First-principles data

| Formula | Symmetry | Functional | Mean electron mass [m_e] |
|---|---|---|---|
| CsIn$_{2}$NbTe$_{4}$ | I$\bar{4}$2m | r2SCAN meta-GGA | 0.85 |
| ZnAlNO | Pca2$_{1}$ | r2SCAN+D3(BJ) | 0.31 |
| SrYAgSe$_{3}$ | Cmcm | DFT (PBEsol) | 0.73 |
| AlIn$_{4}$P$_{4}$Sb | P1 | DFT (PBEsol) | 0.06 |